Calculated properties

HfO2 (Pca21), La on Hf's site, net spin 3 μB at charge +2 and 2 μB at charge +1 / DD-r2SCAN (remark: the same atoms are lower as another defect; the spin is unsure; the host itself traps this carrier about as well) / transition level above valence band (+2/+1): 0.77 eV / transition level below conduction band (+2/+1): 6.11 eV
aqueous conversion of [La(C3H2O4)2(H2O)7]⁻ (tricapped trigonal prismatic, singlet, ligand bound by 2 carboxyl O) to [La(C3H2O4)2(H2O)6]⁻ (tricapped trigonal prismatic, singlet, ligand bound by 3 carboxyl O), balanced by liquid water; ligand, in any protonation state: malonate / ωB97M-V/SMD//B3LYP-D4 with no outer waters (remark: not checked against measurements) / standard Gibbs energy change at 25 °C: -5.0 kJ/mol